{"compound": "B₆Sb", "space_group": "R3̄m, no. 166", "method": "GGA-PBE", "density [g/cm³]": 4.260, "mean distance to the nearest neighbour [Å]": 1.818, "lattice constant a [Å]": 6.463, "lattice constant c [Å]": 12.07, "mean distance from the Sb site to its 3 nearest neighbours [Å]": 2.173}